NaLiHfF6 (P-31c) by DFT (r2SCAN) -> conduction-band effective mass parallel to the ab plane 6.8 m₀, electron effective mass me* along the c direction 8.9 m₀
beta-tridymite SiO2 by DFT (r2SCAN) -> conduction-band effective mass parallel to the ab plane 0.61 m₀, electron effective mass me* along the c direction 0.62 m₀; vs expt.: SiO2 (amorphous): electron mass 0.5 m_e (film, tunnelling effective mass, thermally grown thin oxide, Fowler-Nordheim tunnelling)
strontium lanthanum rhodium oxide (Sr3LaRhO6) (R-3c) by DFT (r2SCAN) -> conduction-band effective mass parallel to the ab plane 4.9 m₀, electron effective mass me* along the c direction 3.0 m₀
sodium copper tantalum selenide (NaCu2TaSe4) (P-42m) by r²SCAN+rVV10 -> conduction-band effective mass parallel to the ab plane 1.3 m₀, electron effective mass me* along the c direction 0.76 m₀
KSbB2O6 (Cc) by DFT (r2SCAN) -> electron mass 7° off the ab-plane normal 0.55 m₀, effective electron mass at 7° to the a direction 0.60 m₀, electron m* (∥ b) 0.88 m₀
sodium thallium scandium bromide (Na2TlScBr6) (R3) by r²SCAN+rVV10 -> conduction-band effective mass parallel to the ab plane 5.4 m₀, electron effective mass me* along the c direction 4.3 m₀
rubidium tungsten iodide (Rb2WI6) (I4/m) by r²SCAN+U+rVV10 -> conduction-band effective mass parallel to the ab plane 1.8 m₀
K2SiSeS2 (C2/m) by r²SCAN+rVV10 -> electron m* (∥ b) 0.64 m₀, electron mass 22° off the ab-plane normal 0.65 m₀, electron effective mass along [10−1] 2.5 m₀
AgAl2O(BO3)2 (C2) by DFT (r2SCAN) -> electron effective mass at 6° from the c axis 4.9 m₀, electron m* (∥ b) 6.0 m₀, electron mass in a direction 6° away from the perpendicular to the b–c plane 21 m₀
sodium tin fluoride (NaSn2F5) (P42/nbc) by DFT (r2SCAN) -> conduction-band effective mass parallel to the ab plane 1.8 m₀, electron effective mass me* along the c direction 0.50 m₀
Tl2FeCrF6 (I4/mmm) by r²SCAN+U -> conduction-band effective mass parallel to the ab plane 0.41 m₀, electron effective mass me* along the c direction 0.75 m₀
gallium aluminum vanadium oxide (Ga2AlVO6) (C2/c) by r²SCAN+U -> electron m* (∥ b) 22 m₀, electron effective mass at 18° from [10−1] 24 m₀